Calculations on the band of the antisymmetric Al-O stretch of OH bonded to three Al (mixed with the skeletal bend at Al bonded to six O; one mode per cell) at the reacting site after the step O-SiMe3* + AlMe3 → O-AlMe2* + SiMe4 (earlier: SiMe3(NMe2) binds at O-H and loses NMe2 as HNMe2) on hydroxylated (0001) surface of α-Al₂O₃ at a bridging OH coverage of 15.3 nm⁻² (1.4 nm² supercell) with DFT-PBEsol (remark: the product may have lower forms) yield a d_avg of the bonds involved in the stretching mode of 1.891 angstrom.
With LAK on r²SCAN geometries, we obtain for an O atom (bonded to 1 In and 2 Zn; 3.97 Å from the defect) at interstitial H (charge +1; as a hydroxyl; nearest metals In at 2.4 Å, Zn at 2.5 Å, In at 2.6 Å, In at 2.7 Å and In at 3.0 Å) in amorphous InGaZnO_x (In/Ga/Zn molar ratio 5/1/6) (remark: such values missed their lab check; a learned potential made the glass) a nuclear quadrupole coupling constant C_Q of ¹⁷O of -3.00 MHz.
With r²SCAN+rVV10, we obtain for the band of the O-H stretch of hydrogen-bonded OH bonded to three Mg (the higher in wavenumber of 2 such; one mode per cell) at the reacting site after the step O-H* + Hf(NMe2)4 → O-Hf(NMe2)3* + HNMe2 on MgO(111) bearing 13.1 bridging OH per nm² (0.9 nm² supercell) (remark: such values missed their lab check in r2SCAN+rVV10; the product may have lower forms) a harmonic vibrational wavenumber ν̃ of 3622 cm^-1 and a harmonic frequency with H replaced by D of 2639 cm^-1.
With rev-vdW-DF2, we obtain for the band of the symmetric C-H stretch of CH3 bonded to Si (2 modes per cell) at the reacting site after the step O-H* + SiMe3(OMe) → O-SiMe2(OMe)* + CH4 on amorphous SiO₂ with 4.1 OH/nm² (1.5 nm² supercell) (remark: such values missed their lab check in r2SCAN+rVV10; one small patch, and a learned potential made the glass; the product may have lower forms) a harmonic freq. (intensity-weighted avg.) of 2947 cm^-1.
Calculations on a C atom (bonded to 3 H and N; one of 4 alike) of intact adsorbed Mo(NtBu)2(NMe2)2 on uncovered (110) face of molybdenum (θ = 0.65 nm⁻²) with RPBE ΔSCF on r²SCAN+rVV10 geometries (remark: not checked against measurements; at best metastable, as a reacted form is lower) yield a core-level C 1s binding-energy shift (relative to C bonded to 3 H and N in gaseous Mo(NtBu)2(NMe2)2, after adding the adsorbate-free surface's work function) of -0.83 eV.
With optB88-vdW on rev-vdW-DF2 geometries, we obtain for an ordered monolayer of the carboxylic acid C12H25NO2 (R-COOH → RCOO* + H*, R = 11-aminoundecyl, H* on a surface anion) on clean (1̄11) surface of monoclinic HfO₂ (molecules packed at 4.58 per nm², 2 to a cell) (remark: this kind of calculation missed its lab check; such changes were mostly too negative) a coating-induced vacuum level shift without band bending of -2.21 eV.
Calculations on CHCHCHCHCH* → CHCHCHCHC* + H* on the Si-terminated Mo₅Si₃(110) surface with rev-vdW-DF2 (remark: this method missed its lab check) yield a forward activation barrier from the adsorbed reactant of 0.98 eV.
Calculations on an O atom (bonded to 4 Zn; 3.62 Å from the defect) at interstitial H (charge -1; as a hydroxyl; nearest metals Zn at 2.4 Å, Zn at 2.4 Å, Zn at 2.7 Å, Zn at 2.7 Å and Zn at 3.0 Å) in amorphous oxide of In and Zn in the atomic ratio 1:5 with DFT-r2SCAN (remark: such values missed their lab check; a learned potential made the glass; it may ionize in a larger cell; metals trap two of the electrons, and in HSE06 such forms are almost never as stable as charge +1; includes a lasting rearrangement of the glass) yield a nuclear quadrupole coupling constant C_Q of ¹⁷O of -1.56 MHz and an asymmetry ηQ of the quadrupole coupling tensor of 0.84.
With r²SCAN on r²SCAN+rVV10 geometries, we obtain for an O atom (bonded to P, and to Cu of the surface) of intact adsorbed POCl3 on uncovered (111) face of copper (θ = 1.14 nm⁻²) (remark: at best metastable, as a reacted form is lower) a ground-state q_Bader(O) of -1.41 e, a Bader atomic charge q(O) in the core-hole final state, hole charge counted of -0.86 e and a gain in QTAIM electron population of the adsorbate due to the core hole (exaggerates the charge transfer) of 0.70.
With harmonic transition-state theory on RPBE//rev-vdW-DF2, we obtain for the reaction Co(iPr-dad)2* → Co(CH3CH(CH3)NCHCNCH(CH3)CH3)(iPr-dad)* + H* on Si-terminated CoSi2(111) precovered with 0.7 iPr-dad per nm² (1.49 nm² cell, iPr-dad: 1,4-diisopropyl-1,4-diazabutadiene) (remark: any barrier to entering the layer is left out; may be too fast, as any rise to the separated fragments isn't counted) a common logarithm of the reaction probability per surface collision from the gas phase at 300 °C, layer blocking not included of -29.6.
With r²SCAN+rVV10, we obtain for a surface Zn atom (bonded to 4 O; 1.3 Å below the adsorbate-free surface's top heavy atom; one of 2 alike) beside reacted HCl (split into Cl (on Zn) and H (on O)) on hydroxylated wurtzite ZnO(0001), with 5.6 bridging OH per nm² (coverage 0.92 per nm²) (remark: the slab has an unscreened polarization field; other products may be lower) a length of the shortest zinc–oxygen bond of 1.94 angstrom and a max. Zn-O bond distance of 2.09 angstrom.
With r²SCAN+rVV10 with HSE06 band edges, we obtain for the point defect B_Sb in ordered AlSb₀.₅As₀.₅ [P4̄m2] (atomically ordered alloy) (remark: not converged with the cell's size; spin-orbit coupling matters here, and is left out) a transition level ε(-1/-2) measured from the VBM of 0.63 eV and a transition level ε(-1/-2) measured down from the CBM of 0.70 eV.
With PBEsol on HSE06 geometries, we obtain for the Ti_Hf–Y_Hf pair in ordered Hf₀.₅Zr₀.₅O₂ [Pc] (polar orthorhombic phase, Hf and Zr in alternate (001) planes, charge 0, spin 1/2, about C1 symmetry, nucleus: O with 1 Ti at 1.87 Å, 1 Zr at 2.25 Å and 1 Y at 2.55 Å, 2.26 Å from the atom with the most spin) (remark: a lower, rearranged state exists) an isotropic ¹⁷O hyperfine constant A_iso of -27.9 MHz, a uniaxial hyperfine constant b of the oxygen-17 nucleus (A∥ = a + 2b) of -52.3 MHz, an electric quadrupole interaction constant eQV_zz/h of O-17 of -4.87 MHz and a local spin population from Voronoi analysis of 0.347 electrons.
With HSE06 on r²SCAN geometries, we obtain for an O atom (bonded to 2 Ga and 1 Zn at 1.80 to 2.11 Å) in amorphous oxide of Ga and Zn in the atomic ratio 5:1 (defect-free, melt-quenched sample 7) (remark: such values missed their lab check; a learned potential made the glass) a nuclear quadrupole coupling constant C_Q of ¹⁷O of 4.83 MHz.
Calculations on HF attack on a ZrF₃-OZr(OH)₃ cluster representing ZrO₂ with Zr–O bond rupture in aqueous medium (3 extra explicit H2O, [etchant] = 1 M, incoming ligand coordinates to the metal first) with PBE0-D3(BJ)/SMD//B3LYP-D4 (remark: this method missed its lab check; includes the metal's uptake of water; the metal may hold too few waters; forms with a further bridge, which can be much lower, were left out) yield a free energy of the product complex with respect to the isolated reactants at 25 °C of -86.1 kJ mol⁻¹.
With ωB97X-D3(BJ), we obtain for the transition state for the gas-phase protolysis reaction Ti(CH₃)Cl₃ + CH₃OH → Ti(CH₃O)(CH₃)Cl₂ + HCl (singlet PES) a length of the developing hydrogen–chlorine bond of 1.45 angstrom and a Mayer bond order of the incipient H···Cl bond of 0.65.